Calculated properties

CrMnTlSe₃ (Cmcm, #63); r2SCAN; calculated VBM–CBM gap 0.00 eV
ZrCaAsN (P4/nmm, #129); r2SCAN; cell volume per atom 21.2 A^3/atom